{"formula": "UTa2O8", "sg": "C2/m, #12", "xc": "r²SCAN", "me* (DOS) [mₑ]": 24, "effective density of states in the conduction band at 300 K [cm^-3]": 2.9e+21, "ΔE to next CB [eV]": 0.19, "mh [mₑ]": 4.2, "hole DOS mass mdh [mₑ]": 11, "effective DOS Nv (T = 300 K) [cm^-3]": 9.5e+20}
{"formula": "Sr2AuAs", "sg": "Fm-3m, #225", "xc": "r²SCAN+rVV10", "me* (DOS) [mₑ]": 1.1, "effective density of states in the conduction band at 300 K [cm^-3]": 2.8e+19, "ΔE to next CB [eV]": 1.25, "mh [mₑ]": 0.21, "hole DOS mass mdh [mₑ]": 0.90, "effective DOS Nv (T = 300 K) [cm^-3]": 2.1e+19}
{"formula": "SrCu2(BO3)2 (SCBO)", "sg": "I-42m, #121", "xc": "r²SCAN", "me* (DOS) [mₑ]": 5.0, "effective density of states in the conduction band at 300 K [cm^-3]": 2.8e+20, "energy offset of the next same-spin conduction band [eV]": 0.13, "mh [mₑ]": 28, "hole DOS mass mdh [mₑ]": 18, "effective DOS Nv (T = 300 K) [cm^-3]": 2e+21}
{"formula": "Na3PbIn3Br8", "sg": "R-3m, #166", "xc": "r²SCAN+rVV10", "me* (DOS) [mₑ]": 0.54, "effective density of states in the conduction band at 300 K [cm^-3]": 1e+19, "ΔE to next CB [eV]": 0.38, "mh [mₑ]": 1.0, "hole DOS mass mdh [mₑ]": 1.9, "effective DOS Nv (T = 300 K) [cm^-3]": 6.4e+19}
{"formula": "Li3RuH7", "sg": "P4_2/mnm, #136", "xc": "r²SCAN", "me* (DOS) [mₑ]": 1.1, "effective density of states in the conduction band at 300 K [cm^-3]": 3.1e+19, "ΔE to next CB [eV]": 0.48, "mh [mₑ]": 15, "hole DOS mass mdh [mₑ]": 13, "effective DOS Nv (T = 300 K) [cm^-3]": 1.1e+21}
{"formula": "C24H28O11S2", "sg": "C2", "xc": "r²SCAN+rVV10", "me* (DOS) [mₑ]": 10, "effective density of states in the conduction band at 300 K [cm^-3]": 8.1e+20, "ΔE to next CB [eV]": 0.00, "mh [mₑ]": 36, "hole DOS mass mdh [mₑ]": 12, "effective DOS Nv (T = 300 K) [cm^-3]": 1.1e+21}
{"formula": "CaBi7Ti6O24", "sg": "P1", "xc": "r²SCAN", "me* (DOS) [mₑ]": 2.2, "effective density of states in the conduction band at 300 K [cm^-3]": 8e+19, "energy offset of the next same-spin conduction band [eV]": 2.15, "ΔE from CBM to opposite-spin CBM [eV]": 2.22, "mh [mₑ]": 6.4, "hole DOS mass mdh [mₑ]": 3.0}
{"formula": "EuCrF6", "sg": "Fm-3m, #225", "xc": "r²SCAN+U", "me* (DOS) [mₑ]": 25, "effective density of states in the conduction band at 300 K [cm^-3]": 3e+21, "energy offset of the next same-spin conduction band [eV]": 3.58, "ΔE from CBM to opposite-spin CBM [eV]": 3.82, "mh [mₑ]": 16, "hole DOS mass mdh [mₑ]": 27}
{"formula": "chalcopyrite MgSnAs2", "xc": "r²SCAN+rVV10", "me* (DOS) [mₑ]": 0.096, "effective density of states in the conduction band at 300 K [cm^-3]": 7.4e+17, "ΔE to next CB [eV]": 0.66, "mh [mₑ]": 0.50, "hole DOS mass mdh [mₑ]": 0.62, "effective DOS Nv (T = 300 K) [cm^-3]": 1.2e+19}
{"formula": "Cs3UCl6", "sg": "P21/c", "xc": "r²SCAN+U", "me* (DOS) [mₑ]": 0.39, "effective density of states in the conduction band at 300 K [cm^-3]": 6.1e+18, "energy offset of the next same-spin conduction band [eV]": 0.12, "ΔE from CBM to opposite-spin CBM [eV]": 0.06, "hole DOS mass mdh [mₑ]": 35, "effective DOS Nv (T = 300 K) [cm^-3]": 5.3e+21}
{"formula": "KAgPuBr5", "sg": "C2/c, #15", "xc": "r²SCAN+rVV10", "me* (DOS) [mₑ]": 10, "effective density of states in the conduction band at 300 K [cm^-3]": 7.9e+20, "energy offset of the next same-spin conduction band [eV]": 0.00, "ΔE from CBM to opposite-spin CBM [eV]": 1.66, "hole DOS mass mdh [mₑ]": 20, "effective DOS Nv (T = 300 K) [cm^-3]": 2.2e+21}
{"formula": "CsGdCdS3", "sg": "Cmcm, #63", "xc": "r²SCAN+rVV10", "me* (DOS) [mₑ]": 17, "effective density of states in the conduction band at 300 K [cm^-3]": 1.7e+21, "energy offset of the next same-spin conduction band [eV]": 0.00, "mh [mₑ]": 1.9, "hole DOS mass mdh [mₑ]": 3.5, "effective DOS Nv (T = 300 K) [cm^-3]": 1.6e+20}
{"formula": "KCO2N5", "sg": "P2_1/c, #14", "xc": "r²SCAN", "me* (DOS) [mₑ]": 13, "effective density of states in the conduction band at 300 K [cm^-3]": 1.2e+21, "ΔE to next CB [eV]": 0.00, "mh [mₑ]": 11, "hole DOS mass mdh [mₑ]": 13, "effective DOS Nv (T = 300 K) [cm^-3]": 1.1e+21}
{"formula": "BaPbCu2F8", "sg": "I422", "xc": "r²SCAN", "me* (DOS) [mₑ]": 26, "effective density of states in the conduction band at 300 K [cm^-3]": 3.2e+21, "energy offset of the next same-spin conduction band [eV]": 0.00, "mh [mₑ]": 9.5, "hole DOS mass mdh [mₑ]": 14, "effective DOS Nv (T = 300 K) [cm^-3]": 1.3e+21}
{"formula": "CsCu3Zn2V2O10Cl", "sg": "C2", "xc": "r²SCAN", "me* (DOS) [mₑ]": 3.2, "effective density of states in the conduction band at 300 K [cm^-3]": 1.4e+20, "energy offset of the next same-spin conduction band [eV]": 0.07, "mh [mₑ]": 3.1, "hole DOS mass mdh [mₑ]": 2.7, "effective DOS Nv (T = 300 K) [cm^-3]": 1.1e+20}
{"formula": "NaCuHfSe2S", "sg": "Cmcm, #63", "xc": "r²SCAN", "me* (DOS) [mₑ]": 0.84, "effective density of states in the conduction band at 300 K [cm^-3]": 1.9e+19, "ΔE to next CB [eV]": 0.06, "mh [mₑ]": 0.54, "hole DOS mass mdh [mₑ]": 0.93, "effective DOS Nv (T = 300 K) [cm^-3]": 2.2e+19}
{"formula": "Rb3BaMn2F9", "sg": "P-3m1, #164", "xc": "r²SCAN+U", "me* (DOS) [mₑ]": 0.56, "effective density of states in the conduction band at 300 K [cm^-3]": 1.1e+19, "energy offset of the next same-spin conduction band [eV]": 1.65, "hole DOS mass mdh [mₑ]": 30, "effective DOS Nv (T = 300 K) [cm^-3]": 4.2e+21, "separation of the two highest valence bands in the VBM spin channel [eV]": 0.00}
{"formula": "NaLi2TaO4", "sg": "I-42m, #121", "xc": "r²SCAN", "me* (DOS) [mₑ]": 0.90, "effective density of states in the conduction band at 300 K [cm^-3]": 2.1e+19, "ΔE to next CB [eV]": 0.99, "mh [mₑ]": 4.1, "hole DOS mass mdh [mₑ]": 4.3, "effective DOS Nv (T = 300 K) [cm^-3]": 2.2e+20}
{"formula": "BaAgF5", "sg": "P-1, #2", "xc": "r²SCAN", "me* (DOS) [mₑ]": 17, "effective density of states in the conduction band at 300 K [cm^-3]": 1.7e+21, "ΔE to next CB [eV]": 0.02, "mh [mₑ]": 4.1, "hole DOS mass mdh [mₑ]": 7.9, "effective DOS Nv (T = 300 K) [cm^-3]": 5.6e+20}
{"formula": "Li10Zn4O9", "sg": "P4_2/nmc, #137", "xc": "r²SCAN", "me* (DOS) [mₑ]": 0.54, "effective density of states in the conduction band at 300 K [cm^-3]": 9.9e+18, "ΔE to next CB [eV]": 0.89, "mh [mₑ]": 3.3, "hole DOS mass mdh [mₑ]": 4.5, "effective DOS Nv (T = 300 K) [cm^-3]": 2.4e+20}
{"formula": "C12H17NO3S", "sg": "P-1", "xc": "r²SCAN+rVV10", "me* (DOS) [mₑ]": 11, "effective density of states in the conduction band at 300 K [cm^-3]": 9.7e+20, "ΔE to next CB [eV]": 0.01, "mh [mₑ]": 22, "hole DOS mass mdh [mₑ]": 15, "effective DOS Nv (T = 300 K) [cm^-3]": 1.4e+21}
{"formula": "Li2Nb4O11", "sg": "C2/c, #15", "xc": "r²SCAN", "me* (DOS) [mₑ]": 3.2, "effective density of states in the conduction band at 300 K [cm^-3]": 1.5e+20, "ΔE to next CB [eV]": 0.10, "mh [mₑ]": 2.8, "hole DOS mass mdh [mₑ]": 3.1, "effective DOS Nv (T = 300 K) [cm^-3]": 1.4e+20}
{"formula": "NH4VBP2O8(OH)", "sg": "P2_1/c, #14", "xc": "r²SCAN+U", "me* (DOS) [mₑ]": 25, "effective density of states in the conduction band at 300 K [cm^-3]": 3.1e+21, "energy offset of the next same-spin conduction band [eV]": 0.01, "hole DOS mass mdh [mₑ]": 20, "effective DOS Nv (T = 300 K) [cm^-3]": 2.2e+21, "separation of the two highest valence bands in the VBM spin channel [eV]": 0.15}
{"formula": "Mn2O3 (dimanganese trioxide)", "sg": "C2/c, #15", "xc": "r²SCAN+U", "me* (DOS) [mₑ]": 4.9, "effective density of states in the conduction band at 300 K [cm^-3]": 2.7e+20, "energy offset of the next same-spin conduction band [eV]": 0.65, "mh [mₑ]": 5.1, "hole DOS mass mdh [mₑ]": 7.4, "effective DOS Nv (T = 300 K) [cm^-3]": 5e+20}
{"formula": "LiBaGaAs2", "sg": "C2/m, #12", "xc": "r²SCAN", "me* (DOS) [mₑ]": 1.1, "effective density of states in the conduction band at 300 K [cm^-3]": 3e+19, "ΔE to next CB [eV]": 0.20, "mh [mₑ]": 0.34, "hole DOS mass mdh [mₑ]": 0.80, "effective DOS Nv (T = 300 K) [cm^-3]": 1.8e+19}
{"formula": "ZrO2 (zirconium oxide)", "sg": "P4/nbm, #125", "xc": "r²SCAN", "me* (DOS) [mₑ]": 2.1, "effective density of states in the conduction band at 300 K [cm^-3]": 7.7e+19, "ΔE to next CB [eV]": 0.00, "mh [mₑ]": 2.6, "hole DOS mass mdh [mₑ]": 11, "effective DOS Nv (T = 300 K) [cm^-3]": 8.7e+20}
{"formula": "ZnBr2·2H2O", "sg": "Immm, #71", "xc": "r²SCAN+rVV10", "me* (DOS) [mₑ]": 0.37, "effective density of states in the conduction band at 300 K [cm^-3]": 5.7e+18, "ΔE to next CB [eV]": 0.71, "mh [mₑ]": 3.6, "hole DOS mass mdh [mₑ]": 6.5, "effective DOS Nv (T = 300 K) [cm^-3]": 4.1e+20}
{"formula": "BaPu2F8", "sg": "P-1", "xc": "r²SCAN", "me* (DOS) [mₑ]": 20, "effective density of states in the conduction band at 300 K [cm^-3]": 2.2e+21, "energy offset of the next same-spin conduction band [eV]": 0.02, "hole DOS mass mdh [mₑ]": 36, "effective DOS Nv (T = 300 K) [cm^-3]": 5.5e+21, "separation of the two highest valence bands in the VBM spin channel [eV]": 0.00}
{"formula": "Cs2Hg2F7", "sg": "P-1, #2", "xc": "r²SCAN", "me* (DOS) [mₑ]": 7.7, "effective density of states in the conduction band at 300 K [cm^-3]": 5.3e+20, "energy offset of the next same-spin conduction band [eV]": 3.04, "ΔE from CBM to opposite-spin CBM [eV]": 2.94, "mh [mₑ]": 2.7, "hole DOS mass mdh [mₑ]": 4.0}
{"formula": "Na3NdTm2Se6", "sg": "C2/m, #12", "xc": "r²SCAN+rVV10", "me* (DOS) [mₑ]": 1.3, "effective density of states in the conduction band at 300 K [cm^-3]": 3.8e+19, "ΔE to next CB [eV]": 0.36, "mh [mₑ]": 0.80, "hole DOS mass mdh [mₑ]": 1.5, "effective DOS Nv (T = 300 K) [cm^-3]": 4.4e+19}
{"formula": "RbTl2TiCl6", "sg": "P-1, #2", "xc": "r²SCAN+U+rVV10", "me* (DOS) [mₑ]": 4.8, "effective density of states in the conduction band at 300 K [cm^-3]": 2.7e+20, "energy offset of the next same-spin conduction band [eV]": 0.00, "ΔE from CBM to opposite-spin CBM [eV]": 0.58, "mh [mₑ]": 4.6, "hole DOS mass mdh [mₑ]": 3.5}
{"formula": "Cs2SrEuBi2", "sg": "P-4m2, #115", "xc": "r²SCAN+rVV10", "me* (DOS) [mₑ]": 0.25, "effective density of states in the conduction band at 300 K [cm^-3]": 3.1e+18, "energy offset of the next same-spin conduction band [eV]": 0.41, "separation of the two highest valence bands in the VBM spin channel [eV]": 0.00}